Within DFT-r2SCAN, a lutetium dopant on an yttrium site (14-fold site) in hexagonal Y-Ir compound Y5Ir3 (P6_3/mcm) (1 in 20) is found to have a density of states within about 0.4 eV of the Fermi level of 0.668 states/eV per atom. monoclinic ordered Hf0.2Ti0.8C (C2/m) was studied in DFT (LDA), where its density of states within about 0.4 eV of the Fermi level equals 0.165 states/eV per atom.